Calculated properties

NiPt8Al2 in C2/m / r2SCAN / sizes of spin moments (with spin-orbit coupling, Ni) 0.84 μB / net spin moment (with spin-orbit coupling) 1.05 μB per formula unit
Fr₂CuBrCl₃ in I4mm / r2SCAN+rVV10 / sizes of spin moments (with spin-orbit coupling, Cu) 0.57 μB / net spin moment (with spin-orbit coupling) 0.99 μB per formula unit
Ag₃PuBr₇ (silver plutonium bromide) in Cm / r2SCAN+U / sizes of spin moments (with spin-orbit coupling, Pu) 3.94 μB
FeIr3 in P4/mmm / r2SCAN / sizes of spin moments (with spin-orbit coupling, Fe) 3.02 μB
SrNp(PO₄)₂ in Cmce / r2SCAN / sizes of spin moments (with spin-orbit coupling, Np) 2.47 μB
Hf2Mn4Ga3C3 in C2/c / r2SCAN / sizes of spin moments (with spin-orbit coupling, Mn) 2.40 μB / net spin moment (with spin-orbit coupling) 0.07 μB per formula unit
intermetallic CoPd₂Pt₅ in Fmmm / r2SCAN / sizes of spin moments (with spin-orbit coupling, Co) 2.32 μB / sizes of spin moments (with spin-orbit coupling, Pd) 0.22 μB / sizes of spin moments (with spin-orbit coupling, Pt) 0.29 μB / net spin moment (with spin-orbit coupling) 4.06 μB per formula unit
Cs₃NaIrO₄ (cesium sodium iridium oxide) in C2/c / r2SCAN / sizes of spin moments (with spin-orbit coupling, Ir) 1.12 μB / sizes of spin moments (with spin-orbit coupling, O) 0.26 μB